Compound  Symmetry  System  Theory  Result
HgCu3NiCo3  P-6m2  -  DFT-PBEsol  net spin moment 0.6 μ_B/atom
Al3Ga4As7  Cm  Cm configuration, 48% heteroatomic pairs  r2SCAN+rVV10  calculated minimum vertical band gap 1.558 eV
Ir4Co3CaO12  Im-3  -  PBE+U  net spin moment 0.3 μ_B/atom
TiZrBa2O6  P4mm  -  DFT-PBE  lattice parameter along the a axis 4.152 Å; unit-cell edge length c 8.244 Å; theoretical density 5.957 g/cm3; mean nearest-neighbour (NN) spacing 2.196 Å